First-principles data

| compound | space group | system | functional | computed band gap Eg [eV] |
|---|---|---|---|---|
| YScN2 | Cm | - | DFT (PBEsol) | 0.00 |
| CrOCl | - | free-standing 2D crystal | DFT (PBEsol) | 0.63 |